Calculated properties

PBEsol predicts that w-boron nitride (No. 186) (biaxially strained by +1% in the (101̄0) plane) has a softest optical mode frequency at q = 0 (negative if unstable) of 466.0 1/cm, an orientationally averaged electronic relative permittivity εr,∞ of 4.656 and a directionally averaged long-wavelength refractive index of 2.158. Experimentally, unstrained BN (cubic) has an electronic permittivity of 4.5 (polycrystal, 298 K, hot-pressed compact of crystallites, infrared reflectivity oscillator analysis). Experimentally, unstrained BN (zincblende, F-43m) has a refractive index of 2.117 (visible range). LDA gives In₄Se₃S (No. 221) (-1.5% [111] uniaxial strain) a softest optical mode frequency at q = 0 (negative if unstable) of 36.92 1/cm. PBEsol predicts that SnZnSeTe (P3m1) has a softest optical mode frequency at q = 0 (negative if unstable) of 24.45 1/cm. PBEsol predicts that Ba₃BPO₃ (No. 194) (biaxially strained by -1% in the (0001) plane) has a softest optical mode frequency at q = 0 (negative if unstable) of 49.95 1/cm, an orientationally averaged electronic relative permittivity εr,∞ of 5.271 and a directionally averaged long-wavelength refractive index of 2.296. CHGNet 0.3.0 (machine-learned potential) gives a freestanding sheet of ZnGeCl₆ a softest optical mode frequency at q = 0 (negative if unstable) of 68.38 1/cm. MACE-MPA-0 (machine-learned potential) gives Pb₄C₃Ge (No. 38) a softest optical mode frequency at q = 0 (negative if unstable) of 48.50 1/cm. PET-OMAD-S (machine-learned potential) gives TaNbW₂ (No. 216) a softest optical mode frequency at q = 0 (negative if unstable) of 145.5 1/cm. PBE gives SnCO₄ (No. 82) a softest optical mode frequency at q = 0 (negative if unstable) of 148.2 1/cm, an orientationally averaged electronic relative permittivity εr,∞ of 3.448, a directionally averaged long-wavelength refractive index of 1.857 and a ne − no of 0.012.